Calculated properties

C<sub>8</sub>H<sub>24</sub>Br<sub>3</sub>N<sub>4</sub>O<sub>4</sub>Pd (C2) by r2SCAN+rVV10 → enthalpy of formation -0.4 eV atom⁻¹
Ba4ZnGa (P4/mmm) by r2SCAN+rVV10 → shear modulus 10.1 GPa, Young's modulus 25.2 GPa, Poisson's coefficient ν 0.24, ρ<sub>calc</sub> 4.43 g cm⁻³, B 15.6 GPa, Ranganathan–Ostoja-Starzewski anisotropy index 0.57
HfTi3O8 (P-1) by r2SCAN → average Bader volume of Hf 9.6 Å^3, average Bader volume of Ti 7.0 Å^3, average Bader volume of O 11.5 Å^3
Rb2VCl5 (Fmm2) by HSE06 → theoretical E<sub>g</sub> 3.0 eV